formula  case  method  quadrupole coupling eQVzz/h of ⁷⁵As [MHz]  field-gradient asymmetry η  net spin on the atom (in its Voronoi cell) [electrons]  net s spin on the atom (in its PAW sphere) [electrons]  net p spin on the atom (in its PAW sphere) [electrons]  net d spin on the atom (in its PAW sphere) [electrons]
gallium(III) arsenide  Tiᵢ, charge +2, spin 1, about C3v symmetry, nucleus: As with 4 Ga at 2.49 to 2.56 Å and 1 Ti at 2.80 Å, 2.8 Å from the atom with the most spin, mean of 3 alike  HSE  34.1  0.84  0.017  -0.001  -0.003  0.002